At the r2SCAN level, In1 Mn1 Na1 S3 (P2₁) shows a net moment per magnetic atom from an unconstrained noncollinear calculation of 0.00 μB. According to r²SCAN+U, wurtzite MnO (P63mc) has a net moment per magnetic atom from an unconstrained noncollinear calculation of 0.00 μB.